Computed values

According to RPBE//r2SCAN+rVV10, the etch step *ZrF4 + HCl(g) → *ZrF4-Cl + H (on 1 O) (HCl splitting its H-Cl bond) on fluorinated monoclinic ZrO2(-111), with 18.0 F per nm² (at a site with one Zr that starts bonded to O at 1.97, O at 1.99, O at 2.24, F at 2.02, F at 2.07, F at 2.16 and F at 2.36 Å, 1.33 nm² cell) (remark: not checked against measurements; a lower path may exist; the product is barely a minimum; the saddle may be that of another motion; the surface is metastable, as it has a lower form) has a reverse barrier height of -0.01 eV. At the rev-vdW-DF2 level, SiI(CH3)3 on Cu(111) (remark: this method missed its lab check) shows an adsorption energy E_ads (negative = bound) of -0.67 eV and a formation energy referenced to gas-phase CH4, SiH4, HI and H2 of -0.88 eV.